Within GFN1-xTB (tight binding), Mo1 S3 Se1 W1 [P3m1] (under biaxial strain of +1% in the (0001) plane) is found to have a calculated band gap of 0.51 eV.